## α-quartz silica, complex formed by a C dopant on an O site and a C dopant on a Si site, charge +1, spin 1/2, about C1 symmetry, nucleus: C with 1 O at 1.33 Å, 1 C at 1.45 Å and 1 Si at 1.93 Å, part of the defect and with the most spin
PBEsol on HSE06 geometries results
carbon-13 contact hyperfine coupling: 57.4 MHz
b(¹³C) (where A∥ = a + 2b): 52.3 MHz
spin-up minus spin-down electron count in the atom's Voronoi cell: 0.521 electrons